When Cl substituting for Se (site 1 of 6) in NbMo3Se6Te2 (P1) (1 in 12) is calculated with r2SCAN+D3(BJ), the lattice constant a is 3.361 Å, the lattice constant b is 5.873 Å, the lattice constant c is 13.72 Å, the mean distance from the doped site to its 3 nearest neighbours is 2.506 Å and the change in volume per atom is -1.020 %.